| Formula | Case | Theory | Remark | Result |
|---|---|---|---|---|
| non-crystalline La$_{2}$Si$_{2}$O$_{7}$ | reaction Si-O + HCl → Si-Cl + H-O of one molecule with one Si-O bond, single bond site chosen for a low-lying transition state (Si–O, 1.61 Å), Si attacked with 4 O bonded, O leaving with 1 Si and 2 La bonded at 99° and 109° to the bond, in the final (product) state | r²SCAN+rVV10 | a learned potential made the glass; other bonds change too; the molecule falls apart with no barrier; the attacked bond doesn't fully break | q$_{Bader}$(attacked Si) 3.18 e; Bader charge on the leaving O atom -1.49 e; AIM charge on the chlorine atom from the reactant molecule -0.76 e; net Bader charge on the transferring H 0.67 e |
| Si$_{30}$C$_{10}$O$_{55}$H$_{30}$ supercell representing OSG (SiCOH) with 1 terminal methyl per 3 Si | reaction Si-O + CH3OH → Si-OCH3 + H-O of one molecule with one Si-O bond, at one 1.63 Å bond picked for a low product, with the attacked Si bonded to 3 O and 1 C, and the leaving O to 2 Si at an angle of 151° to the bond, with the molecule beside it, before it reacts | r²SCAN+rVV10 | the glass is a bond-switching model | q$_{Bader}$(attacked Si) 3.14 e; Bader charge on the leaving O atom -1.65 e; AIM charge on the oxygen atom from the reactant molecule -1.20 e; net Bader charge on the transferring H 0.63 e |
| amorphous SiOCN with 11% H (modelled as Si40O40N18C10H14) | reaction Si-O + H2S → Si-SH + H-O of one molecule with one Si-O bond, at one 1.62 Å bond picked as typical, with the attacked Si bonded to 3 O and 1 N, and the leaving O to 2 Si at an angle of 120° to the bond, in the product | r²SCAN+rVV10 | the glass is a bond-switching model; the attacked bond doesn't fully break | q$_{Bader}$(attacked Si) 3.12 e; Bader charge on the leaving O atom -1.54 e; AIM charge on the sulfur atom from the reactant molecule -0.60 e; net Bader charge on the transferring H 0.68 e |
| non-crystalline Hf$_{2}$Si$_{2}$O$_{5}$N$_{2}$ | reaction Si-N + HCl → Si-Cl + H-N of one molecule with one Si-N bond, at one 1.75 Å bond picked for a low transition state, with the attacked Si bonded to 2 O and 2 N, and the leaving N to 3 Si at angles of 110° and 120° to the bond, with the molecule beside it, before it reacts | r²SCAN+rVV10 | a learned potential made the glass; other bonds change too | q$_{Bader}$(attacked Si) 3.15 e; Bader charge on the leaving N atom -2.30 e; AIM charge on the chlorine atom from the reactant molecule -0.60 e; net Bader charge on the transferring H 0.56 e |
| amorphous organosilicate dielectric (SiCOH) with a CH$_{2}$ bridge fraction of 0.25 (model composition Si$_{32}$C$_{16}$O$_{48}$H$_{32}$) | reaction Si-C + CH3OH → Si-OCH3 + H-C of one molecule with one Si-C bond, at one 1.84 Å bond picked for a low product, with the attacked Si bonded to 3 O and 1 C, and the leaving C to 2 H and 2 Si at angles of 106°, 111° and 117° to the bond, with the molecule beside it, before it reacts | r²SCAN+rVV10 | the glass is a bond-switching model | q$_{Bader}$(attacked Si) 3.14 e; Bader charge on the leaving C atom -1.38 e; AIM charge on the oxygen atom from the reactant molecule -1.19 e; net Bader charge on the transferring H 0.63 e |
| low-density SiO$_{2}$ glass | reaction Si-O + HCl → Si-Cl + H-O of one molecule with one Si-O bond, at the top of the reaction barrier for one typical 1.63 Å bond, first shell of attacked Si: 4 O, of departing O: 2 Si, starting angle at O 127° | r²SCAN+rVV10 | the glass is a bond-switching model | q$_{Bader}$(attacked Si) 3.18 e; Bader charge on the leaving O atom -1.50 e; AIM charge on the chlorine atom from the reactant molecule -0.73 e; net Bader charge on the transferring H 0.67 e |
| low-k organosilicate glass (SiCOH) with a 1:1 CH3:Si ratio (Si$_{22}$C$_{22}$O$_{33}$H$_{66}$ supercell) | reaction Si-CH3 + HBr → Si-Br + CH4 of one molecule with one Si-CH3 bond, saddle-point configuration for a single 1.85 Å bond chosen for a low saddle-point energy, nearest neighbours 2 O and 2 C for the attacked Si, 3 H and 1 Si for the leaving C, angles to the bond at the latter 111°, 111° and 113° | r²SCAN+rVV10 | the glass is a bond-switching model | q$_{Bader}$(attacked Si) 2.98 e; Bader charge on the leaving C atom -0.30 e; AIM charge on the bromine atom from the reactant molecule -0.69 e; net Bader charge on the transferring H 0.00 e |